When Be3Ga [P-6m2] is calculated with r²SCAN, the mean atomic volume is 11 A^3/atom.

We ran PET-MAD-S 1.6 (machine-learned potential) on ScZr$_{3}$Si$_{4}$ [No. 44] (remark: without LO-TO splitting) and found that its highest Γ-point phonon frequency is 394 cm⁻¹.

When a freestanding sheet of W$_{2}$MoS$_{5}$Se [No. 8] (1 layer) is calculated with PBE+D3(BJ), the formation enthalpy is -0.8 eV atom⁻¹.

We ran DFT-LDA on the (100) surface of CaPd2Si2 [I4/mmm] (8.3 Å film) and found that its surface formation energy is 1.5 J m⁻².

We ran GGA-PBEsol on neutral antisite Ni on the Se sublattice in ullmannite-type NiSbSe (24-atom cell) and found that its mean radial shift ⟨Δr⟩ of the defect's first neighbours (negative if inward) is -0.066 Å and its maximum host-atom displacement Δr$_{max}$ is 0.430 Å.

When BaCaTi2O6 [P4/mmm] is calculated with r²SCAN, the mean atomic volume is 12 A^3/atom.

When Fe$_{2}$CoPt$_{2}$Mn$_{3}$ [No. 12] is calculated with GGA-PBE, the mean atomic volume is 14 A^3/atom.

When Cd replacing Al (site 2 of 3) in aluminum oxide [No. 148] (1 in 16) is calculated with GGA-PBE, the total magnetization of the cell is 0.999 Bohr magnetons and the highest spin magnetic moment among all atomic sites is 0.103 Bohr magnetons.

When Hf replacing Ti in ZrTi$_{2}$N$_{3}$ [No. 139] (1 in 10) is calculated with optB86b-vdW, the density of states N(E) averaged over approximately E$_{F}$ ± 0.4 eV is 0.412 states/eV per atom.

When the (110) surface of L10 MnGa [P4/mmm] (13.4 Å film) is calculated with GGA-PBE, the vacuum work function is 4.6 eV.

We ran BLYP on a (11$\bar{2}$0) slab of MgAg [No. 166] (7.5 Å film) (remark: doubtful: it includes the strain energy of another functional's geometry) and found that its surface formation energy is 0.6 J m⁻².

When Ta replacing Nb in NbNiSi [No. 216] (1 in 8) is calculated with GGA-PBEsol, the a-axis lattice constant is 5.614 Å, the average distance from the dopant site to its 4 nearest neighbors is 2.395 Å and the change in average atomic volume is -0.040 %.